Compound; Case; Method; Remark; Net s spin on the atom (in its PAW sphere) [electrons]; Net p spin on the atom (in its PAW sphere) [electrons]; Net d spin on the atom (in its PAW sphere) [electrons]
amorphous phase of In-Ga-Zn-O with 2:1:3 cation stoichiometry; "In atom (neighbours O at 2.15, 2.17, 2.20 and 2.23 Å; nearest metal Zn at 3.13 Å; 2.0 Å from the defect) with the most spin in its sphere at an O vacancy holding one H (charge 0; as H on metal; the missing O was bonded to 2 In and 2 Zn; nearest metals Zn at 1.9 Å, In at 2.0 Å, Zn at 2.0 Å, In at 2.5 Å and In at 3.5 Å)"; r2SCAN; "a learned potential made the glass; it may ionize in a larger cell; this form is never the stable one in HSE06"; 0.158; 0.063; 0.003